Computed values

low-density non-crystalline InGaZnO4 (mass density 5.24 g/cm³), In atom (neighbours O at 2.09, 2.12, 2.16, 2.16 and 2.21 Å; nearest metal Ga at 3.00 Å; 4.37 Å from the defect) at interstitial H (charge 0; as H on metal; nearest metals Zn at 1.7 Å, Zn at 1.8 Å, In at 3.0 Å, Zn at 3.1 Å and Ga at 3.5 Å)
functional: LAK on r2SCAN geometries
remark: a learned potential made the glass; the structure isn't a minimum in HSE06; this form is never the stable one in HSE06
Ns↑ − Ns↓ in the atom's PAW sphere: -0.002 electrons
p-projected spin density integrated over the atomic PAW sphere: 0.000 electrons
atomic d spin population ρd within the PAW radius: 0.002 electrons